Simulation summary

With HSE06 on r2SCAN geometries, we obtain for a Ga atom (bonded to 5 O at 1.81 to 2.13 Å) in amorphous In-Ga-Zn-O (In:Ga:Zn = 2:1:2) (defect-free, melt-quenched sample 2) (remark: such values missed their lab check; a learned potential made the glass) a quadrupole interaction constant C_Q of the ⁷¹Ga nucleus of 25.0 MHz.
Calculations on a Ga atom (bonded to 4 O; 2.29 Å from the defect) at an O vacancy (charge +2; the missing O was bonded to 2 In and 1 Ga; nearest metals In at 2.2 Å, Ga at 2.3 Å, Zn at 2.8 Å and In at 3.3 Å) in amorphous InGaZnO4 of low density (4.75 g/cm³) with r2SCAN (remark: such values missed their lab check; a learned potential made the glass; includes a lasting rearrangement of the glass) yield a quadrupole interaction constant C_Q of the ⁷¹Ga nucleus of 25.5 MHz and an EFG asymmetry parameter η of 0.42.